First-principles data

| crystal | symmetry | theory | transverse sound velocity v_t of the polycrystalline aggregate [km/s] | Debye temperature from elastic wave velocities [K] |
|---|---|---|---|---|
| lead cadmium mercury selenide (PbCdHg2Se4) | No. 121 | PBEsol | 0.835 | 90.09 |